Compound	Space group	System	Method	Remark	Result
decomposition of surface-bound CHC to surface-bound C2 and H on Ru(0001) with 11.8 coadsorbed F atoms per nm²	-	simulation cell of 1.02 nm² in the surface plane	RPBE//rev-vdW-DF2	the layer rearranges into a higher form than its reference, and a lower one may exist	activation barrier from the adsorbed reactant 2.08 eV; reverse activation barrier from the separately adsorbed products 0.27 eV; energy of the transition state less that on the clean surface, both relative to the gas 2.93 eV
amorphous indium gallium oxide with an atomic In:Ga ratio of 2:1	-	O atom (bonded to 3 In and 1 Ga; 3.20 Å from the defect) at an O vacancy (charge 0; the missing O was bonded to 1 In and 2 Ga; nearest metals In at 1.7 Å, Ga at 1.8 Å, Ga at 2.5 Å, Ga at 3.3 Å and In at 3.4 Å)	DFT-r2SCAN	such values missed their lab check; a learned potential made the glass; includes a lasting rearrangement of the glass	quadrupole coupling C_Q of ¹⁷O 3.25 MHz; field-gradient asymmetry η 0.72
substitutional F at the O site in a-InGaZnO with In:Ga:Zn = 3:1:2	-	charge -1, as a fluoride ion, with two electrons trapped near it, with F bonded to Zn at 2.03 Å, Ga at 2.13 Å, In at 2.21 Å	DFT-r2SCAN	a learned potential made the glass; in a larger cell the conduction band may take its electrons; the ion has left its site, so it's more like an interstitial near a neutral vacancy	highest harmonic wavenumber of the defect's atoms, with the host held 393 cm-1; Bader charge of that F -0.80 e
amorphous SiO2 surface bearing 4.1 OH groups per nm²	-	SiH4 adsorbed, lateral cell area: 1.45 nm²	rev-vdW-DF2//r2SCAN+rVV10	not checked against measurements; one patch of a glass that a learned potential made; the slab has a lower form	molecular adsorption energy (negative if bound) -0.31 eV
monoclinic IGZO	P2/m	nearest-neighbor Hf_In–V_In pair, Ga/Zn row ordering, q = -2, In site with 6 O neighbors at 2.15–2.21 Å plus In site with 6 O neighbors at 2.17–2.23 Å	DFT-r2SCAN	such values missed their lab check	initial-state O 1s binding-energy shift from the perfect crystal (one atom 1.5 Å from the defect's centre) -1.17 eV; initial-state O 1s binding-energy shift from the perfect crystal (one atom 1.6 Å from the defect's centre) -1.00 eV; initial-state O 1s binding-energy shift from the perfect crystal (one atom 2.7 Å from the defect's centre) -0.46 eV; initial-state O 1s binding-energy shift from the perfect crystal (one atom 2.8 Å from the defect's centre) -0.49 eV; initial-state O 1s binding-energy shift from the perfect crystal (one atom 2.9 Å from the defect's centre) -1.36 eV; initial-state O 1s binding-energy shift from the perfect crystal (one atom 3.0 Å from the defect's centre) -1.38 eV
gaseous GeCl3(OSiH3)	-	name: trichloro(siloxy)germane	ωB97M-V//ωB97X-D3(BJ)	-	change in the anion's energy on relaxing from the neutral's geometry -1.51 eV
gas-phase dissociation iPrCpH → C5H5 (SMILES [C]1=CC=CC1) + iPr	-	parent molecule: 1-isopropylcyclopentadiene	ωB97M-V//ωB97X-D3(BJ)	not checked against measurements	bond dissociation energy at 0 K 4.47 eV
atomic N adsorbed on Mo(110) precovered with 7.1 NH per nm²	-	1.12 nm² cell	r2SCAN+rVV10//rev-vdW-DF2	the same calculation in rev-vdW-DF2 missed its lab check on clean surfaces; the layer has a lower arrangement that the search missed; the search may have missed a lower arrangement of the layer	formation energy (against NH3(g) and H2(g)) -0.75 eV; change in adsorption energy from the clean surface (positive if weaker) 0.20 eV
amorphous In-Ga-Zn oxide (In:Ga:Zn = 4:2:3)	-	Zn atom (neighbours O at 1.94, 1.96 and 2.24 Å; H at 1.61 Å; nearest metal Zn at 2.57 Å; 1.61 Å from the defect) at interstitial H (charge -1; as H on metal; nearest metals Zn at 1.6 Å, Zn at 2.0 Å, Ga at 2.5 Å, In at 3.2 Å and In at 3.2 Å)	HSE06 on r2SCAN geometries	such values missed their lab check; a learned potential made the glass; usually not the lowest form at this charge	quadrupole coupling C_Q of ⁶⁷Zn 34.3 MHz; field-gradient asymmetry η 0.67
amorphous HfO2 surface bearing 6.7 OH groups per nm²	-	HfCl4 adsorbed on a full inhibitor layer of acetic acid (bound by AcOH + OH* → C2H3O2* + H2O; 6.7 per nm²), less one molecule per cell,, lateral cell area: 1.19 nm²	optB88-vdW//r2SCAN+rVV10	not checked against measurements; one patch of a glass that a learned potential made	molecular adsorption energy (negative if bound) -1.65 eV
vacant O site in amorphous In–Ga–Zn oxide (In:Ga:Zn = 2:1:3)	-	162-atom cell, configuration 1	HSE06 (relaxed in HSE06) + transition-state theory with r2SCAN prefactors	a learned potential made the glass; not checked against measurements; corrected for the glass's own relaxation	activation energy of the defect's diffusivity (charge +2, 100 to 400 °C) 1.77 eV; log10 of the diffusivity's Arrhenius prefactor in cm²/s (charge +2, 100 to 400 °C) -1.8
gaseous AsOBr3	-	name: tribromooxoarsenic	binary-encounter-Bethe (BEB) theory on Hartree-Fock orbitals with an ωB97M-V threshold	not checked against measurements	total electron-impact ionization cross section at 100 eV 14.5 Å²; total electron-impact ionization cross section at 200 eV 11.2 Å²; total electron-impact ionization cross section at 500 eV 6.44 Å²; total electron-impact ionization cross section at 1000 eV 3.86 Å²